1. α-cristobalite SiO2(101) surface with 4.9 single silanol groups per nm², band of the O-H stretch of OH bonded to Si (one mode per cell) at the reacting site before the step O-SiH2I* + H2O → O-SiH2(OH)* + HI (earlier: SiH2I2 binds at O-H and loses I as HI), cell covering 1.6 square nanometres: rev-vdW-DF2 (remark: such values missed their lab check in r2SCAN+rVV10) harmonic wavenumber 3708 cm-1
2. Mo(110) (clean), gain peak (mostly the rock of CH3 bonded to C) in the infrared difference spectrum (after less before, reacting groups only, field normal to the surface, 20 cm-1 line width) of the step SiH3(NiPr2) → SiH3* + NiPr2*, cell covering 1.1 square nanometres: r²SCAN+rVV10 (remark: such values missed their lab check in r2SCAN+rVV10; the product may have lower forms) harmonic wavenumber 1182 cm-1
3. amorphous InGaZnO4 surface with 6.9 OH groups per nm², band of the rock of SiH3 bonded to O (mixed with the skeletal bend at SiH3 bonded to O; 2 modes per cell) at the reacting site before the step O-SiH3* + H2O → O-SiH2(OH)* + H2 (earlier: SiH3(NiPr2) binds at O-H and loses NiPr2 as HNiPr2), cell covering 1.2 square nanometres: r²SCAN+rVV10 (remark: such values missed their lab check in r2SCAN+rVV10; one small patch, and a learned potential made the glass) harmonic wavenumber (intensity-weighted mean) 730 cm-1, harmonic wavenumber with D in place of H 562 cm-1
4. Ru(0001) (clean), band of the bend of CH bonded to two C and Ru (the 7th highest in wavenumber of 7 such; one mode per cell) at the reacting site after the step C5H5* → C5H4* + H* (earlier: Cp is adsorbed alone), cell covering 1.0 square nanometres: rev-vdW-DF2 (remark: such values missed their lab check in r2SCAN+rVV10; the product may have lower forms) harmonic wavenumber 692 cm-1
5. Ir(111) (clean), band of the symmetric N-C stretch of CH3 bonded to N (one mode per cell) at the reacting site after the step SiMe3* → SiMe2* + Me* (earlier: SiMe3(NMe2) dissociates at its bond to NMe2), cell covering 1.0 square nanometres: r²SCAN+rVV10 (remark: such values missed their lab check in r2SCAN+rVV10; the product may have lower forms) harmonic wavenumber 917 cm-1, harmonic wavenumber with D in place of H 799 cm-1
6. Si0.5Ge0.5(100) surface with OH on the dimer Si and H on the dimer Ge, in a zigzag pattern along each row, band of the rock of CH3 bonded to N (the 2nd highest in wavenumber of 3 such; 3 modes per cell) at the reacting site after the step O-H* + Hf(NMe2)4 → O-Hf(NMe2)3* + HNMe2, cell covering 1.2 square nanometres: rev-vdW-DF2 (remark: one random arrangement of the alloy; the product may have lower forms) harmonic wavenumber (intensity-weighted mean) 1113 cm-1
7. bare rutile SnO2(110), band of the Sn-O stretch of O bonded to Mo and two Sn (3 modes per cell) at the reacting site after the step MoO2Cl2 → MoO2Cl* + Cl*, cell covering 1.3 square nanometres: DFT-PBEsol (remark: such values missed their lab check in r2SCAN+rVV10; the product may have lower forms; less sure, as it couples to atoms that were held) harmonic wavenumber (intensity-weighted mean) 471 cm-1
8. 4H-SiC (P63mc), vacancy of Si next to interstitial F, 4H polytype, charge -2, Cs symmetry, local vibrational mode: the only one, mainly a stretch of C-F: HSE06 at r²SCAN's lattice (remark: may lie within the host's longitudinal optical band) harmonic wavenumber 1040 cm-1
9. hydroxylated α-Al2O3(0001) surface with 15.3 bridging OH groups per nm², band of the rock of SiH2 bonded to Cl and O (mixed with the antisymmetric Al-O stretch of O bonded to two Al and Si; one mode per cell) at the reacting site after the step O-H* + SiH2Cl2 → O-SiH2Cl* + HCl, cell covering 1.4 square nanometres: r²SCAN+rVV10 (remark: such values missed their lab check in r2SCAN+rVV10; the product may have lower forms) harmonic wavenumber 671 cm-1
10. zinc-blende GaAs (F-43m), nearest-neighbor O_As–H_i pair, charge +2, Cs symmetry, local vibrational mode: the 3rd highest of 5, a bend or wag of H across its bond to O: PBEsol at r²SCAN's lattice harmonic wavenumber (64-site cell, one k-point) 534 cm-1
11. a-Si3N4 with NH2 and NH surface densities of 4.3 and 4.3 nm⁻², band of the rock of NH2 bonded to Si (mixed with the motion of the slab's own bonds; the higher in wavenumber of 2 such; one mode per cell) at the reacting site before the step N-H* + HfCl4 → N-HfCl3* + HCl, cell covering 1.2 square nanometres: r²SCAN+rVV10 (remark: such values missed their lab check in r2SCAN+rVV10; one small patch, and a learned potential made the glass) harmonic wavenumber 951 cm-1, harmonic wavenumber with D in place of H 729 cm-1
12. HfO2(001) (monoclinic, hydroxylated, 7.6 bridging OH/nm²), band of the Hf-O stretch of OH bonded to three Hf (one mode per cell) at the reacting site after the step O-H* + HfCl4 → O-HfCl3* + HCl, cell covering 1.1 square nanometres: r²SCAN+rVV10 (remark: such values missed their lab check in r2SCAN+rVV10; the product may have lower forms; less sure, as it couples to atoms that were held) harmonic wavenumber 487 cm-1
13. zinc-blende AlAs (F-43m), C on As's site next to a vacancy of As, charge 0, Cs symmetry, local vibrational mode: the 2nd highest of 11 found about its light atoms: HSE06 at r²SCAN's lattice (remark: the defect has a further local mode, which wasn't calculated) harmonic wavenumber (64-site cell, one k-point) 612 cm-1
14. otherwise H-covered Si(110), gain peak (mostly the Si-H stretch of SiH bonded to three Si) in the infrared difference spectrum (after less before, reacting groups only, field normal to the surface, 20 cm-1 line width) of the step Ge2H6(g) → GeH3* + GeH3* (at two bonded surface atoms (bare Si and bare Ge)), 1.3 nm² cell: r²SCAN+rVV10 (remark: the product may have lower forms) harmonic wavenumber 2179 cm-1
15. hexagonal La2O3 (P-3m1), Al on La's site next to Al on La's site, charge 0, Ci but nearly C2h symmetry, local vibrational mode: the 4th highest of 7: DFT-r2SCAN (remark: its lab check passed, but had no case like this) harmonic wavenumber 686 cm-1
16. hydroxylated monoclinic ZrO2(-111), with 4.5 bridging OH per nm², band of the O-H stretch of OH bonded to Hf and Zr (one mode per cell) at the reacting site after the step O-HfCl3* + H2O → O-HfCl2(OH)* + HCl (earlier: HfCl4 binds at O-H and loses Cl as HCl), 1.3 nm² cell: DFT-PBEsol (remark: such values missed their lab check in r2SCAN+rVV10; the product may have lower forms) harmonic wavenumber 3604 cm-1